Calculated properties

The (11-20) surface plane of SrAg2Zn [R-3m] (6.8 Å slab) was studied in r2SCAN+SOC, where its density of states within about 0.2 eV of the Fermi energy equals 0.455 states/eV per atom.

The (010) surface of Y5SiSe5 [C2/m] (8.5 Å film) was studied in hybrid DFT (HSE06), where its vacuum work function equals 3.19 eV.

Within DFT (r2SCAN), Na3Bi3ZrS8 [R-3m] is found to have an electron effective mass of 0.44 m_0.

Tellurium at the sulfur position (Te_S) in BeZnS2 [P-4m2] (site fraction 1/16) was studied in evGW0@r2SCAN, where its calculated widest band gap in the vicinity of the Fermi level equals 3.798 eV and its calculated gap between the highest occupied and lowest unoccupied levels equals 3.798 eV.

Within PET-OMat-S (machine-learned potential), a neutral Rh-on-Ta antisite in TaRu2Rh [P4/mmm] (32-atom cell, from the pure elements) is found to have a formation enthalpy of 1.92 eV.

Within r2SCAN+SOC, Ca2PtP [Amm2] is found to have a density of states within about 0.2 eV of the Fermi energy of 0.547 states/eV per atom and an average band velocity magnitude at E_F of 3.007 10⁵ m/s.

Within DFT-PBEsol, iron at the palladium position (Fe_Pd) in PtPd6Ag [Fm-3m] (site fraction 1/24) is found to have a spin polarisation in the vicinity of the Fermi level of -6.56 % and a highest spin moment of any atom of 3.386 μB.

Within PET-OMat-S (machine-learned potential), VSn2 [P6_222] is found to have a polycrystalline shear modulus in the Voigt-Reuss-Hill approximation of 49.39 GPa, an E_VRH of 123.3 GPa, a C11 of 133.2 GPa, a C12 of 39.82 GPa, a C13 of 56.10 GPa and a C33 of 174.8 GPa.

The (010) surface plane of IrPtGe2 [P2_1/m] (7.4 Å slab) was studied in WC, where its density of states within about 0.2 eV of the Fermi energy equals 0.498 states/eV per atom.

The (10-10) surface of MoNiAs [P-62m] (5.2 Å film) was studied in DFT (r2SCAN), where its mean nearest-neighbour distance equals 2.380 Å, its separation of the film's two opposite outermost atomic planes equals 3.983 Å and its minimum atomic pair distance r_min equals 2.263 Å.

Within DFT-PBEsol, IrRhNi2 [I-4m2] is found to have a V/N of 12.1 Å³/atom.

Within r2SCAN+D4, BaCu3O4 [Cmmm] is found to have a highest spin moment of any atom of 0.567 μB.